First-principles data

Compound  Space group  Functional  ΔE$_f$ [eV per atom]  expt.
Mn$_2$Ni$_3$Ge  P4/mmm  r²SCAN  -0.27  -
Mn$_4$PCl$_5$  I4$_1$/amd  r²SCAN+U  -1.25  -
LaCo2As2  I4/mmm  r²SCAN  -0.76  -
NaCl-type ThP  -  r²SCAN  -1.74  formation enthalpy = -83.2 kcal/mol (single crystal, 298 K)